According to ωB97M-V without VV10//ωB97X-D3(BJ), gaseous HfCl4(NH3) (name: amminetetrachlorohafnium) has a permanent dipole moment (PDM) of 5.50 D.

According to ωB97M-V without VV10//ωB97X-D3(BJ), gaseous HfCp2 (name: bis(cyclopentadienyl)hafnium) (remark: a ground state's spin is unsure) has a permanent dipole moment (PDM) of 0.17 D.

At the scalar-relativistic r2SCAN level, the Br + Nb system (two neutral atoms in free space) (μ < 0 if Nb is δ−, lowest-energy electronic solution found) shows a permanent dipole moment (PDM) at R = 1.3 Å of -0.87 D, a permanent dipole moment (PDM) at R = 1.4 Å of -0.23 D, a permanent dipole moment (PDM) at R = 1.5 Å of 0.14 D, a permanent dipole moment (PDM) at R = 1.6 Å of 0.37 D, a permanent dipole moment (PDM) at R = 1.8 Å of 0.86 D and a permanent dipole moment (PDM) at R = 2 Å of 1.52 D.

At the scalar-relativistic r2SCAN level, an isolated pair of neutral C and Y atoms (lowest electronic state found, positive if the Y end is positive) shows a permanent dipole moment (PDM) at R = 0.125 Å of 0.59 D, a permanent dipole moment (PDM) at R = 0.15 Å of 0.47 D, a permanent dipole moment (PDM) at R = 0.2 Å of 0.41 D, a permanent dipole moment (PDM) at R = 0.25 Å of 0.49 D, a permanent dipole moment (PDM) at R = 0.3 Å of 0.05 D and a permanent dipole moment (PDM) at R = 0.35 Å of 0.11 D.

According to ωB97X-D3(BJ), gaseous Mo(CH2CHCH2)I(CO)2 has an electric dipole magnitude of 4.20 D.

At the PBE0-D3(BJ) level, gaseous NI3 shows a dipole moment of the molecule, μ of 0.60 D, a HOMO level of -7.06 eV, a calculated HOMO–LUMO gap of 3.08 eV, a vibrational zero-point energy of 11.2 kJ/mol, an entropy at 298 K and standard pressure of 354 J/(mol K) and an ω of the strongest IR band (harmonic) of 574 1/cm.

At the PBE0-D3(BJ) level, gaseous Mo(C4H6)(CO)4 (C4H6: butadiene) shows a dipole moment of the molecule, μ of 3.67 D, a HOMO level of -6.33 eV, a calculated HOMO–LUMO gap of 4.28 eV, a vibrational zero-point energy of 320.4 kJ/mol, an entropy at 298 K and standard pressure of 487 J/(mol K) and an ω of the strongest IR band (harmonic) of 2049 1/cm.

According to ωB97M-V without VV10//ωB97X-D3(BJ), gaseous PFCl2 (name: dichlorofluorophosphine) has a permanent dipole moment (PDM) of 0.79 D and a rotationally averaged electronic polarisability in the static limit of 8.17 Å^3.

According to ωB97M-V without VV10//ωB97X-D3(BJ), gaseous GeH2(CO) (name: carbonyldihydridogermanium) has a permanent dipole moment (PDM) of 0.95 D.

According to PBE0-D3(BJ), gaseous Zr(OH)3 has a dipole moment of the molecule, μ of 0.01 D, a HOMO level of -4.51 eV, a calculated HOMO–LUMO gap of 3.31 eV, a vibrational zero-point energy of 96.0 kJ/mol, an entropy at 298 K and standard pressure of 359 J/(mol K) and an ω of the strongest IR band (harmonic) of 4019 1/cm.

At the PBE0-D3(BJ) level, gaseous Si(NMe2)3(dmae) (dmae: 2-dimethylaminoethoxo) shows a dipole moment of the molecule, μ of 1.12 D, a HOMO level of -5.89 eV, a calculated HOMO–LUMO gap of 5.63 eV, a vibrational zero-point energy of 1036.1 kJ/mol, an entropy at 298 K and standard pressure of 637 J/(mol K) and an ω of the strongest IR band (harmonic) of 3012 1/cm.

According to PBE0-D3(BJ), gaseous Co(tmeda)Cl2 (tmeda: tetramethylethylenediamine) has a static dipole moment of 8.49 D, a HOMO energy of -6.47 eV, a calculated HOMO-LUMO gap of 5.11 eV, an E_ZPE of 602.7 kJ/mol and an entropy S°(T) at T = 298 K of 511 J/(mol K).

At the ωB97X-D3(BJ) level, gaseous CrO2(SiH2Cl)Cl (remark: a species has a lower, rearranged form) shows an electric dipole magnitude of 1.57 D.

According to ωB97M-V without VV10//ωB97X-D3(BJ), gaseous InCl(PH3) (name: chloro(phosphine)indium) has a permanent dipole moment (PDM) of 3.29 D.

At the ωB97M-V without VV10//ωB97X-D3(BJ) level, gaseous iBu (name: isobutyl radical) shows a permanent dipole moment (PDM) of 0.35 D.

At the ωB97M-V without VV10//ωB97X-D3(BJ) level, gaseous TiCpCl (name: chloro(cyclopentadienyl)titanium) shows a permanent dipole moment (PDM) of 3.45 D.

According to ωB97M-V without VV10//ωB97X-D3(BJ), gaseous SF4 (name: sulfur tetrafluoride) has a permanent dipole moment (PDM) of 0.69 D.

According to ωB97M-V without VV10//ωB97X-D3(BJ), gaseous PdF2 (name: palladium difluoride) (remark: a ground state's spin is unsure) has a permanent dipole moment (PDM) of 0.00 D.

According to PBE0-D3(BJ), gaseous AlH2(acac) (acac: acetylacetonate) has a static dipole moment of 5.26 D, a HOMO energy of -7.00 eV, a calculated HOMO-LUMO gap of 4.95 eV, an E_ZPE of 335.6 kJ/mol and an entropy S°(T) at T = 298 K of 389 J/(mol K).

At the scalar-relativistic r2SCAN level, an isolated pair of neutral He and Sc atoms (lowest electronic state found, positive if the Sc end is positive) shows a permanent dipole moment (PDM) at R = 2 Å of -1.76 D, a permanent dipole moment (PDM) at R = 2.2 Å of -1.67 D, a permanent dipole moment (PDM) at R = 2.4 Å of -1.46 D, a permanent dipole moment (PDM) at R = 2.6 Å of -1.22 D, a permanent dipole moment (PDM) at R = 2.8 Å of -0.98 D and a permanent dipole moment (PDM) at R = 3 Å of -0.76 D.

At the scalar-relativistic r2SCAN level, the Sc + Te system (two neutral atoms in free space) (μ < 0 if Te is δ−, lowest-energy electronic solution found) shows a permanent dipole moment (PDM) at R = 0.6 Å of -4.06 D, a permanent dipole moment (PDM) at R = 0.7 Å of -2.63 D, a permanent dipole moment (PDM) at R = 0.8 Å of -1.97 D, a permanent dipole moment (PDM) at R = 0.9 Å of -3.99 D, a permanent dipole moment (PDM) at R = 1 Å of -4.15 D and a permanent dipole moment (PDM) at R = 1.1 Å of -1.00 D.

At the PBE0-D3(BJ) level, gaseous Si(NMe2)3(OiPr) shows a dipole moment of the molecule, μ of 0.94 D, a HOMO level of -5.91 eV, a calculated HOMO–LUMO gap of 5.66 eV, a vibrational zero-point energy of 915.1 kJ/mol, an entropy at 298 K and standard pressure of 595 J/(mol K) and an ω of the strongest IR band (harmonic) of 1027 1/cm.

According to PBE0-D3(BJ), gaseous Al(CF3)3 has a dipole moment of the molecule, μ of 0.02 D, a HOMO level of -9.48 eV, a calculated HOMO–LUMO gap of 6.51 eV, a vibrational zero-point energy of 107.2 kJ/mol, an entropy at 298 K and standard pressure of 503 J/(mol K) and an ω of the strongest IR band (harmonic) of 1098 1/cm.

At the ωB97M-V without VV10//ωB97X-D3(BJ) level, gaseous IrHCl (name: chlorohydridoiridium) shows a permanent dipole moment (PDM) of 3.16 D.